DFT results

r²SCAN predicts that the (021) O6 Pt3 Zn1 surface (Cmmm) (terminated by 2 O over O) has a surface relaxation Δz of the outer O atoms (relative to the slab center, outward positive) of 0.04 Å.
r²SCAN gives the (110) La1 Ni1 surface (Cmcm) (terminated by La over Ni) a surface relaxation Δz of the outer La atoms (relative to the slab center, outward positive) of -0.04 Å.